First-principles data

r2SCAN meta-GGA predicts that an O atom (bonded to 1 Ga and 2 Zn; to 1 Ga and 3 Zn without the defect; 1.60 Å from the defect) at interstitial H (charge -1; as a hydroxyl; nearest metals Ga at 2.2 Å, Zn at 2.4 Å, In at 2.7 Å, Ga at 2.8 Å and Zn at 2.9 Å) in low-density a-InGaZnO$_4$ model with ρ = 5.53 g·cm⁻³ (remark: not checked against measurements; a learned potential made the glass; metals trap two of the electrons, and in HSE06 such forms are almost never as stable as charge +1; includes a lasting rearrangement of the glass; without the cell's charged background, about 0.2 eV higher per unit of positive charge; with the core hole its sign may differ) has an initial-state O 1s binding-energy shift (relative to its element's mean in the defect-free film) of -0.59 eV and an initial-state O 1s binding-energy shift (relative to the same atom without the defect) of -0.53 eV.